First-principles data

TiMo3, film with its surfaces parallel to the (010) planes, slab thickness ca. 9 Å, Miller indices {110} in the underlying cubic lattice, Nb substitution at the outermost Ti positions | hybrid DFT (HSE06) | DOS within ~0.2 eV of EF 0.600 states/eV per atom